At the a dielectric-dependent hybrid with spin–orbit coupling level, the β-Al1.25Ga0.75O3/β-AlGaO3 heterojunction on a (−201) β-Al1.25Ga0.75O3 substrate (remark: this method failed a lab check: barrier for holes) shows a valence band discontinuity ΔE_v (positive if higher in β-Al1.25Ga0.75O3) of -0.099 eV.
According to a dielectric-dependent hybrid with spin–orbit coupling, β-Ga2O3/β-AlIn0.25Ga0.75O3 on β-AlIn0.25Ga0.75O3(010) (remark: this method failed a lab check: barrier for holes) has a valence band discontinuity ΔE_v (positive if higher in β-Ga2O3) of 0.061 eV.